| Compound | Space group | Case | Theory | Remark | Result |
|---|---|---|---|---|---|
| LaInPO | R-3m | (01-15) surface, ending in O over In, from the bulk band edges | DFT (r2SCAN) | - | E_vac − E_CBM 2.23 eV |
| In₂AlN₃ | Cmc2₁ | point defect Inᵢ, Δμ from equilibrium with the host's decomposition products | r²SCAN with HSE06 band edges | further charges may be stable | defect formation energy with EF halfway between the VBM and CBM 3.90 eV |
| CoRu(100) surface | Pmma | outermost layer CoRu, subsurface CoRu | DFT (r2SCAN) | - | shift of the outer Co atoms toward the vacuum, relative to the slab midplane -0.05 Å; shift of the outer Ru atoms toward the vacuum, relative to the slab midplane -0.04 Å |
| AgTaO(SeO₃)₂(310) surface | Cmcm | outermost layer OSe (out of O₂Se), subsurface 2 O, a half-occupied layer of Ag, Se, 2 O, O (out of O₂Se) and Ta₂O₂ | r²SCAN+rVV10 | - | isotropic part of the surface stress tensor (positive for tension) 0.1 N/m |
| Ni₃(BO₃)₂ kotoite(010) surface | - | outermost layer O, subsurface a half-occupied layer of B, 2 O and 3 Ni | r²SCAN+U | - | μ_loc (topmost Ni atoms) 1.61 μ_B |
| zinc-blende AlAs | F4̄3m | migration of the Sn interstitial, doubly positive | hybrid DFT (HSE06) | - | three-dimensional migration energy 0.99 eV |
| LaZnSbO | P4/nmm | point defect Zr_{La}, optimal growth conditions for forming the defect | r²SCAN with HSE06 band edges | - | energy of formation for net charge +1 with the electron chemical potential at the VBM 0.77 eV; energy of formation for net charge 0 with the electron chemical potential at the VBM 1.32 eV; energy of formation for net charge -1 with the electron chemical potential at the VBM 2.31 eV |
| MgSiAsP | I212121 | P vacancy, in the growth that favours it most | r²SCAN with HSE06 band edges | further charges may be stable | defect formation energy with EF halfway between the VBM and CBM 2.77 eV |